DFT results

Crystal  Space group  Functional  Result
ThZr5Ni2 intermetallic  Amm2  r2SCAN  logarithmic mean energy of the phonons that couple in r2SCAN 10.7 meV; London penetration depth without defects in r2SCAN 109 nm; coherence length without defects in r2SCAN 12 nm; spread of the superconducting gap over the Fermi surface in r2SCAN 37 %; product of λ and the phonons' mean square energy in r2SCAN 218 meV²
RhGe4  P3121  r2SCAN  logarithmic mean energy of the phonons that couple in r2SCAN 14.4 meV; London penetration depth without defects in r2SCAN 105 nm; coherence length without defects in r2SCAN 135 nm; spread of the superconducting gap over the Fermi surface in r2SCAN 32 %; product of λ and the phonons' mean square energy in r2SCAN 174 meV²
Ti4GeN3  P63/mmc  r2SCAN  logarithmic mean energy of the phonons that couple in r2SCAN 31.9 meV; London penetration depth without defects in r2SCAN 57 nm; coherence length without defects in r2SCAN 105 nm; spread of the superconducting gap over the Fermi surface in r2SCAN 49 %; product of λ and the phonons' mean square energy in r2SCAN 917 meV²
protactinium aluminum carbide Pa2AlC2  I4/mmm  r2SCAN  logarithmic mean energy of the phonons that couple in r2SCAN 26.0 meV; product of λ and the phonons' mean square energy in r2SCAN 323 meV²
MoRu7  P-6m2  r2SCAN  logarithmic mean energy of the phonons that couple in r2SCAN 23.0 meV; London penetration depth without defects in r2SCAN 40 nm; coherence length without defects in r2SCAN 170 nm; spread of the superconducting gap over the Fermi surface in r2SCAN 45 %; product of λ and the phonons' mean square energy in r2SCAN 309 meV²
scandium cadmium gallium carbide Sc6CdGaC2  Fm-3m  r2SCAN  logarithmic mean energy of the phonons that couple in r2SCAN 20.7 meV; London penetration depth without defects in r2SCAN 112 nm; coherence length without defects in r2SCAN 1115 nm; product of λ and the phonons' mean square energy in r2SCAN 334 meV²
211 MAX phase Nb2AlC  -  r2SCAN  logarithmic mean energy of the phonons that couple in r2SCAN 26.8 meV; London penetration depth without defects in r2SCAN 48 nm; coherence length without defects in r2SCAN 4264 nm; product of λ and the phonons' mean square energy in r2SCAN 500 meV²
Pd2In3 intermetallic  P-3m1  r2SCAN  logarithmic mean energy of the phonons that couple in r2SCAN 11.3 meV; product of λ and the phonons' mean square energy in r2SCAN 41 meV²